Simulation summary

| compound | case | method | substitution energy [eV] |
|---|---|---|---|
| C15 Co2Ti | Cd-for-Ti substitution, 1 in 8 | SCAN+rVV10 | 1.79 |